Formula  Space group  Method  Remark  Bi₂Sb₂Se₃Te₃–As₂Sb₂Se₃Te₃ mixing energy (Cm endmembers as reference) [meV per atom]
Bi₃AsSb₄Se₆Te₆  No. 6  HSE06  doubtful: it includes the strain energy of another functional's geometry  8.327